First-principles data

Sr2Nb2O7 [#227] was studied in r²SCAN, where its lattice mismatch strain on 4H-SiC(0001) (best symmetry-preserving match) equals 18.3 %, its minimum coincidence cell area A_min on 4H-SiC(0001) for a misfit of at most 2% equals 230 Å², its ε_misfit on 4H-SiC(0001) (best simple match with symmetry retained) equals 18.3 % and its ε_misfit on 4H-SiC(0001) (best simple lattice match) equals 18.3 %.
Within r²SCAN, Zr5Ti3N8 [R-3m] is found to have a lattice mismatch strain on 4H-SiC(0001) (best symmetry-preserving match) of 2.6 %, a minimum coincidence cell area A_min on 4H-SiC(0001) for a misfit of at most 2% of 107 Å², an ε_misfit on 4H-SiC(0001) (best simple match with symmetry retained) of 2.6 % and an ε_misfit on 4H-SiC(0001) (best simple lattice match) of 2.6 %.
Within r²SCAN, Hf2GaC [#194] is found to have a lattice mismatch strain on 4H-SiC(0001) (best symmetry-preserving match) of 6.1 %, a minimum coincidence cell area A_min on 4H-SiC(0001) for a misfit of at most 2% of 172 Å², an ε_misfit on 4H-SiC(0001) (best simple match with symmetry retained) of 6.1 % and an ε_misfit on 4H-SiC(0001) (best simple lattice match) of 6.1 %.
Within r²SCAN, Ba3ZnTa2O9 [P-3m1] is found to have a lattice mismatch strain on 4H-SiC(0001) (best symmetry-preserving match) of 6.4 %, a minimum coincidence cell area A_min on 4H-SiC(0001) for a misfit of at most 2% of 123 Å², an ε_misfit on 4H-SiC(0001) (best simple match with symmetry retained) of 6.4 % and an ε_misfit on 4H-SiC(0001) (best simple lattice match) of 6.4 %.